Computed values

Q: What does r²SCAN give for a substitutionally disordered alloy of (TixCr1−x)2GeC (x = 0.25) in P63/mmc?
A: The mixing energy is 5.0 meV atom⁻¹, the interaction parameter of mixing Ω_mix is 0.053 eV per shared site, the mass density is 6.35 g/cm³ and the volume in excess of the Vegard's law prediction is -0.5 %.

Q: What does r²SCAN give for a substitutionally disordered alloy of ZnxSn1−xO (x = 0.867) in P63mc (remark: The cell didn't keep the structure that is given, since its atoms moved up to 1.2 Å from their sites, so its values are those of a distorted form)?
A: The mixing energy is 4.1 meV atom⁻¹, the interaction parameter of mixing Ω_mix is 0.071 eV per shared site, the mass density is 5.88 g/cm³ and the volume in excess of the Vegard's law prediction is -2.0 %.

Q: What does r²SCAN give for a random alloy of GdBiSn2O7 in Fd-3m (remark: The cell didn't keep the structure that is given, since the atoms of one kind of site moved 0.21 Å together, so its values are those of a distorted form)?
A: The mixing energy is -6.0 meV atom⁻¹, the interaction parameter of mixing Ω_mix is -0.133 eV per shared site, the net spin moment ms is 0.00 Bohr magnetons per atom, the mass density is 8.03 g/cm³ and the volume in excess of the Vegard's law prediction is 0.8 %.

Q: What does r²SCAN give for a random alloy of Co0.492Al0.508 in Fm-3m (remark: The cell didn't keep the structure that is given, since it was strained by 26%, so its values are those of a distorted form)?
A: The mixing energy is -194.8 meV atom⁻¹, the interaction parameter of mixing Ω_mix is -0.779 eV per shared site, the net spin moment ms is 0.64 Bohr magnetons per atom, the mass density is 5.70 g/cm³ and the volume in excess of the Vegard's law prediction is 1.4 %.